| compound | space group | system | method | result |
|---|---|---|---|---|
| MgPt2In | P4/mmm | - | AM05 | electronic density of states near the Fermi level (within about 0.4 eV) 0.304 states/eV per atom |
| Rh6B2Sn3Bi2 | P-62m | - | DFT (r2SCAN) | electronic density of states near the Fermi level (within about 0.4 eV) 0.407 states/eV per atom |
| Heusler FeCo2Ga | - | Sc replacing Fe, 1-in-8 replacement | optPBE-vdW | electronic density of states near the Fermi level (within about 0.4 eV) 0.487 states/eV per atom; spin polarization near the Fermi level -2.60 %; total spin moment ms of the cell 35.02 Bohr magnetons; largest on-site spin moment 2.741 Bohr magnetons |
| Hf2GeAs3 | P-4m2 | - | AM05 | electronic density of states near the Fermi level (within about 0.4 eV) 0.313 states/eV per atom |
| LaNi4Si | Cmmm | Zr replacing La, 1-in-6 replacement | BEEF-vdW | electronic density of states near the Fermi level (within about 0.4 eV) 0.638 states/eV per atom |
| ordered Sn0.375Ge0.625 | P-4m2 | - | hybrid DFT (HSE06) | electronic density of states near the Fermi level (within about 0.4 eV) 0.036 states/eV per atom |
| Pd6AgSb | P4/mmm | - | TM | electronic density of states near the Fermi level (within about 0.4 eV) 0.792 states/eV per atom |
| PdZrWSe6 | - | neutral antisite W on the Se sublattice (site 6 of 6) in a sheet, simulation box of 27 atoms | hybrid DFT (HSE06) | electronic density of states near the Fermi level (within about 0.4 eV) 0.151 states/eV per atom |